{"formula": "beta-Si3N4", "case": "Al–O complex (Al_Si–O_i), charge 0, spin 1/2, about C1 symmetry, nucleus: Si with 4 N at 1.72 to 1.74 Å, 3.07 Å from the atom with the most spin", "xc": "PBEsol on HSE06 geometries", "remark": "the isotropic part lacks core polarization", "isotropic HFCC of ²⁹Si [MHz]": 8.18, "anisotropic part b of the silicon-29 hyperfine interaction (where A∥ = a + 2b) [MHz]": -0.30}
{"formula": "first intermediate in the aqueous cleavage of the Si-N bond of Si(NH2)(OH)2-N(SiH3)2 (a cluster model of silicon nitride) by acid hydrolysis with H3O⁺", "case": "3 further explicit waters, etchant at 1 mol/L, associative path; at this point: adduct", "xc": "ωB97M-V/SMD//B3LYP-D4", "WBI of the Si–N bond to the leaving group": 0.69, "IAO charge on the central Si atom [e]": 1.82, "IAO atomic charge on the departing N atom [e]": -1.35}
{"formula": "substitutional nitrogen impurity (N_O) in an amorphous oxide of In and Zn in the atomic ratio 1:5", "case": "at an O site originally bonded to Zn at 1.95 Å, Zn at 1.96 Å, Zn at 1.96 Å, Zn at 2.01 Å, Fermi level at the conduction band minimum, against ½N2 and ½O2", "xc": "HISS", "remark": "a learned potential made the glass; not checked against measurements, and a related check on crystals missed; one site in one model", "defect formation energy E^f[X^q] for q = +1 [eV]": 5.94, "defect formation energy E^f[X^q] for q = -1 [eV]": 3.76}
{"formula": "breaking of the Si-N bond by F⁻(aq) in silicon nitride modeled as the cluster Si(OH)F2-NHSiH3", "case": "3 further explicit waters, etchant at 1 mol/L, associative path", "xc": "DLPNO-CCSD(T)/CBS//B3LYP-D4 plus ωB97M-V/SMD solvation", "remark": "this method missed its lab check; the change with temperature is unreliable; ωB97M-V's Si-N barriers are far below those from measured etch rates", "log10 k (Eyring, per bond, k in s⁻¹, 80 °C, 1 M etchant)": 2.5}
{"formula": "SrHfO3 in the perovskite structure with 1 H_i and 1 Hf-site Y per 8 f.u.", "case": "lowest arrangement found, stress-free, space group P1", "xc": "r2SCAN+rVV10", "remark": "not checked against measurements", "O contribution to the valence band maximum": 0.86, "Y contribution to the valence band maximum": 0.10, "Hf weight at the conduction band minimum (CBM)": 0.84, "Sr weight at the conduction band minimum (CBM)": 0.10, "O weight at the conduction band minimum (CBM)": 0.05}
{"formula": "Si0.5Ge0.5(100)-(2×1), with one H on each dimer atom", "case": "reaction Si-H* + SiH4 → Si-SiH3* + H2, 1.22 nm² cell", "xc": "optB88-vdW//r2SCAN+rVV10", "remark": "not checked against measurements; one random arrangement of the alloy; other bonds change too", "final-state energy with products adsorbed, relative to reactants at infinite separation [eV]": -0.27, "overall energy change of reaction from isolated reactants to isolated products [eV]": -0.23, "reaction energy for desorption of the gaseous product [eV]": 0.05}
{"formula": "AlN(0001) with 3/4 ML NH2 and 1/4 ML NH3 on the top-layer Al atoms", "case": "reaction Ru(PhEt)(Et-chd) → Ru(PhEt)* + Et-chd (Ru(PhEt)(Et-chd) = (1-ethyl-1,4-cyclohexadiene)(ethylbenzene)ruthenium), 1.00 nm² cell, gas at 10 Pa", "xc": "transition-state theory on optB88-vdW//r2SCAN+rVV10", "remark": "r2SCAN+rVV10 missed its lab check on sticking probabilities; a lower path may exist; an upper limit; crowded by its periodic images; from a constrained structure, not a true saddle; the polar slab has an unscreened field; the product isn't quite the equation's; with estimated vibrations", "log10(r_net / s⁻¹) per site at 150 °C, competing reactions neglected": -16.6, "log10(r_net / s⁻¹) per site at 250 °C, competing reactions neglected": -14.1, "log10(r_net / s⁻¹) per site at 350 °C, competing reactions neglected": -12.5, "log10(r_net / s⁻¹) per site at 450 °C, competing reactions neglected": -11.2}
{"formula": "amorphous InGaZnO4", "case": "O atom (bonded to 2 In and 2 Ga; 3.79 Å from the defect) at interstitial H (charge -1; as a hydroxyl; nearest metals Ga at 2.4 Å, Zn at 2.7 Å, In at 2.7 Å, Ga at 2.9 Å and Ga at 3.0 Å)", "xc": "DFT-r2SCAN", "remark": "not checked against measurements; a learned potential made the glass; metals trap two of the electrons, and in HSE06 such forms are almost never as stable as charge +1; includes a lasting rearrangement of the glass; without the cell's charged background, about 0.2 eV higher per unit of positive charge; with the core hole its sign may differ", "O 1s BE shift (initial state only) vs. mean O BE of the defect-free film [eV]": 0.44, "defect-induced initial-state shift in the O 1s binding energy of the same atom [eV]": -0.06}
{"formula": "an isolated pair of neutral F and Se atoms", "case": "lowest electronic state found, relative to the separate atoms", "xc": "scalar-relativistic r2SCAN", "remark": "not checked against measurements", "energy relative to the separated atoms at R = 1 Å [eV]": 38.79, "energy relative to the separated atoms at R = 1.1 Å [eV]": 20.12, "energy relative to the separated atoms at R = 1.2 Å [eV]": 9.328, "energy relative to the separated atoms at R = 1.3 Å [eV]": 3.132, "energy relative to the separated atoms at R = 1.4 Å [eV]": -0.359, "energy relative to the separated atoms at R = 1.5 Å [eV]": -2.243}
{"formula": "two H trapped at one O vacancy in amorphous In–Ga–Zn–O with an In:Ga:Zn cation ratio of 3:1:2", "xc": "DFT-HSE06", "remark": "a learned potential made the glass; not checked against measurements", "reaction energy per H for filling the vacancy with H from H2(g), standard deviation over sites (q = 0 empty, q = 0 filled, E_F at CBM) [eV]": 0.26, "reaction energy per H for filling the vacancy with H from H2(g), standard deviation over sites (q = +2 empty, q = 0 filled, E_F at CBM) [eV]": 0.24}
{"formula": "the gas-phase dissociative electron attachment e⁻ + Ta(NtBu)(NEtMe) → Ta(NEtMe)⁻ + NtBu", "xc": "PBE0-D3(BJ)//ωB97X-D3(BJ)", "remark": "not checked against measurements", "0 K thermochemical threshold energy [eV]": 5.55}
{"formula": "the gas-phase dissociative ionization e⁻ + Mo(NtBu)2F2 → Mo(NtBu)F2 + NtBu⁺ (rearranged) + 2 e⁻", "xc": "ωB97M-V//ωB97X-D3(BJ)", "remark": "not checked against measurements; the double hybrid and the other functionals disagree", "0 K thermochemical threshold energy [eV]": 10.34}
{"formula": "OH-terminated anatase TiO2(001) with 4.7 terminal OH groups per nm²", "case": "reaction O-H* + O-TiCl3* → (O)2TiCl2* + HCl (later ligand exchange; following O-H* + TiCl4 → O-TiCl3* + HCl; the grafted Ti is bonded to one O and one OH of the surface), 1.28 nm² cell", "xc": "HSE06-D3(BJ)//r2SCAN+rVV10", "remark": "r2SCAN+rVV10 missed its lab check on barriers", "E_a [eV]": 0.47, "ΔE‡_rev (adsorbed products) [eV]": 0.42, "ΔE‡_overall, largest rise from any state to a subsequent one, desorption step included [eV]": 0.47}
{"formula": "gaseous Ta(NtBu)(NH2)2⁺", "case": "cation of: diamido(tert-butylimido)tantalum", "xc": "ωB97M-V//ωB97X-D3(BJ)", "spin multiplicity of the lowest electronic state": 1}
{"formula": "Si-site As at the Σ11 symmetric tilt grain boundary with (113) boundary plane and [1-10] tilt axis in fluorite NiSi2", "case": "most stable site, one solute atom per 0.72 nm²", "xc": "DFT-r2SCAN", "nearest Ni neighbor distance of the As solute [Å]": 2.34, "nearest Si neighbor distance of the As solute [Å]": 2.37, "QTAIM charge of the As solute [e]": -0.39, "Voronoi cell volume of the As solute [Å^3]": 16.5}
{"formula": "gaseous Zr(iPr)(NMe2)3", "xc": "PBE0-D3(BJ)", "d(Zr-C), centre to ligand [Å]": 2.273, "d(Zr-N), centre to ligand [Å]": 2.037, "intrinsic atomic orbital charge on the central Zr [e]": 1.35, "Bader charge of the central Zr atom [e]": 2.31}
{"formula": "water-induced Ge–H bond scission in the GeH(GeH3)2–H cluster model of Ge in aqueous media", "case": "2 further explicit waters, in pure water, direct path with no adduct", "xc": "LC-ωPBE-D3(BJ)/SMD//B3LYP-D4", "remark": "this method missed its lab check; ωB97M-V's barriers for Ge and SiGe are far above those from measured etch rates", "overall free-energy barrier ΔG‡ (25 °C, largest climb from the reactants or any earlier minimum) [kJ mol⁻¹]": 217.1, "log10 of the pseudo-first-order Eyring rate constant per bond in s⁻¹ at 25 °C in pure water": -25.2}
{"formula": "Ir", "sg": "Fm-3m", "case": "under a constant hydrostatic pressure of 8 GPa, in shear on (111) along [11-2], other stresses relaxed, stress and strain counted from the hydrostatic state", "xc": "DFT-PBEsol", "remark": "not checked against measurements; in r2SCAN an instability sets in before the peak", "ideal shear strength (first maximum of the true stress) [GPa]": 22.2, "engineering shear strain γ_m corresponding to the stress maximum [%]": 15.5}
{"formula": "amorphous Ga-Zn-O with Ga:Zn = 1:2", "case": "Ga atom (bonded to 4 O; 3.93 Å from the defect) at an O vacancy holding two H (charge 0; as two H on metals; the missing O was bonded to 2 Ga and 1 Zn; nearest metals Ga at 1.8 Å, Zn at 2.0 Å, Zn at 2.5 Å, Zn at 2.6 Å and Zn at 3.5 Å)", "xc": "DFT-r2SCAN", "remark": "such values missed their lab check; a learned potential made the glass; includes a lasting rearrangement of the glass", "gallium-71 quadrupolar coupling C_Q [MHz]": 14.4, "EFG asymmetry parameter η": 0.20}
{"formula": "gas-phase reaction Te(OMe)2 → Te(OMe) + OMe", "xc": "PBE0-D3(BJ)", "Te-O bond length to the leaving ligand in the reactant [Å]": 1.944, "total Wiberg-Mayer bond order to the dissociating ligand": 0.82, "compliance-based force constant of the bond that breaks [N/m]": 327, "net charge on the dissociating ligand in the undissociated reactant from Bader analysis [e]": -0.56, "non-ZPE-corrected dissociation energy to fragments in their unrelaxed geometries [kJ mol⁻¹]": 250}
{"formula": "adsorbed Al(CH3)3 on Al/Co-terminated CoAl(110)", "xc": "rev-vdW-DF2", "remark": "this method missed its lab check on binding energies; some starts fell apart, so it may be short-lived", "adsorption Gibbs free energy ΔG_ads(T, p) at T = 200 °C and p = 10 Pa, harmonic approximation [eV]": 0.11, "adsorption Gibbs free energy ΔG_ads(T, p) at T = 300 °C and p = 10 Pa, harmonic approximation [eV]": 0.40, "adsorption Gibbs free energy ΔG_ads(T, p) at T = 400 °C and p = 10 Pa, harmonic approximation [eV]": 0.69}
{"formula": "gas-phase dissociative ionization e⁻ + SiH(vinyl) → SiH + C2H3⁺ + 2 e⁻", "xc": "PBE0-D3(BJ)//ωB97X-D3(BJ)", "remark": "not checked against measurements", "0 K thermochemical threshold energy [eV]": 12.22}
{"formula": "C2H2 on bare C54-phase TiSi2(001)", "case": "coverage 0.64 per nm², intact", "xc": "optB88-vdW", "remark": "the thin slab distorts; the surface is metastable, as it has a lower form", "minimum C-Si distance between adsorbate C and surface Si [Å]": 1.87}
{"formula": "monolayer MoS2, with one top S in 16 missing", "case": "etch step O3(g) → O (on 3 Mo) + O2 (near the surface, with no covalent bond to it) (O3 breaking its O-O bond), 1.40 nm² cell", "xc": "r2SCAN+rVV10", "remark": "not checked against measurements", "reaction energy referenced to the separated reactants [eV]": -6.29}
{"formula": "reaction RuCp2* + O* → Ru(cyclo[CCHCHCHCH])(Cp)* + OH* on Ru(10-11)", "xc": "rev-vdW-DF2", "remark": "this method puts whole depositions too far uphill", "reaction energy relative to isolated adsorbed species, without coadsorbate interactions [eV]": -2.41}
{"formula": "Cu(100), with half a layer of Cl in fourfold hollows (c(2×2))", "case": "reaction SiMe3(NMe2) → C5H14NSi* + H* (by C-H scission, with the H going to the surface's Cl; SiMe3(NMe2) = (dimethylamino)trimethylsilane), 1.01 nm² cell", "xc": "rev-vdW-DF2//r2SCAN+rVV10", "remark": "not checked against measurements", "ΔE_r for forming the adsorbed products from the non-interacting reactants, with the surface annealed [eV]": 0.66}
{"formula": "diamond-cubic Ge", "sg": "Fd-3m", "case": "C on Ge's site next to interstitial H, at the measured lattice, charge -1, C3v symmetry, local vibrational mode: the 4th highest of 4", "xc": "DFT-r2SCAN", "harmonic frequency ω [cm^-1]": 405, "wavenumber ν̃ in the harmonic approximation for ²H on the defect's H site [cm^-1]": 392, "harmonic vibrational wavenumber after ¹²C → ¹³C isotopic substitution of the defect's C [cm^-1]": 391}
{"formula": "the gas-phase protolysis Ru(C2H5)Cp(CO)2 + CH3OH → Ru(CH3O)Cp(CO)2 + C2H6", "xc": "ωB97M-V//ωB97X-D3(BJ)", "remark": "this method missed its lab check on transition metals' reaction enthalpies", "H(products) − H(reactants) at 298 K [kJ mol⁻¹]": 10.5, "free enthalpy of reaction Δ_rG at 100 °C and 1 bar [kJ mol⁻¹]": 16.3, "free enthalpy of reaction Δ_rG at 200 °C and 1 bar [kJ mol⁻¹]": 18.0, "free enthalpy of reaction Δ_rG at 300 °C and 1 bar [kJ mol⁻¹]": 19.8, "free enthalpy of reaction Δ_rG at 400 °C and 1 bar [kJ mol⁻¹]": 21.7}
{"formula": "SiH3(NiPr2) adsorbed on Si(100)-(2×1), with one Cl on each dimer atom", "case": "coverage 0.85 per nm², intact", "xc": "rev-vdW-DF2//r2SCAN+rVV10", "remark": "not checked against measurements", "energy of adsorption, negative when adsorption is favorable [eV]": -0.39}
{"formula": "peroxide defect formed by hole self-trapping (charge state +2) in amorphous In-Ga-Zn-O (In:Ga:Zn = 1:2:1)", "case": "on atoms within a few Å of an O site at the top of the valence band, originally bonded to Ga at 1.78 Å, Zn at 1.96 Å, In at 2.02 Å", "xc": "DFT-r2SCAN", "remark": "a learned potential made the glass; not checked against measurements, and a related check on crystals missed; one site in one model; includes a lasting rearrangement of the glass", "(+2/0) level's depth below the conduction band minimum [eV]": 1.40, "(+2/0) level relative to the valence band maximum [eV]": 0.24}
{"formula": "gas-phase reaction MoOCl4 + cyclo[OSiH2OSiH2] → MoO(OSiH2OSiH2Cl)Cl3", "case": "second reactant: a molecular model of a siloxane ring of two Si; surface modeled: silica", "xc": "transition-state theory with Eckart tunneling on ωB97M-V//ωB97X-D3(BJ)", "remark": "not checked against measurements; overstated, as the saddle lies below the reactants", "log10 k_HPL at 100 °C (k in cm³/molecule/s)": -11.2, "log10 k_HPL at 200 °C (k in cm³/molecule/s)": -11.9, "log10 k_HPL at 300 °C (k in cm³/molecule/s)": -12.3, "log10 k_HPL at 400 °C (k in cm³/molecule/s)": -12.6}
{"formula": "O_i near the a-Al2O3/a-InGaZn4O7 interface", "case": "7.0 Å into the amorphous InGaZn4O7 from interface 2, bonded to 1 In + 3 Zn at charge +2, bonded to 1 Ga + 2 In + 1 Zn at charge -2, Fermi level at the VBM of amorphous InGaZn4O7, against O2 molecules", "xc": "HISS", "remark": "one site in one model; the defect moves or rebonds away from this site; not checked against measurements", "E^f (q = +2) [eV]": -1.88, "E^f (q = +1) [eV]": -0.63, "E^f (q = 0) [eV]": 0.72, "E^f (q = -1) [eV]": 3.13}